Compound & Space group & System & Method & Specific surface energy [J/m^2] \\
\hline
tetragonal Er2PbPt2Sm3 & I-42m & (103) surface & r2SCAN & 1.1 \\
YZr2 & P6/mmm & (11-22) surface & r2SCAN & 1.6 \\